Calculated properties

Formula  Theory  C-Si distance in the transition state (breaking bond) [Å]  Magnitude of the transition state's imaginary frequency (rigid slab) [cm-1]  Net Bader charge on the adsorbate in the transition state [e]  Zero-point correction to the forward barrier [eV]
cleavage of the ring–SiI bond in cyclo[C(CH2CH3)(SiI)CHCHCHCH]*, giving (EtCp)* and SiI*, on the (010) face of NiSi terminated by Ni/Si (axes b < a < c)  rev-vdW-DF2  2.33  171  -0.57  -0.05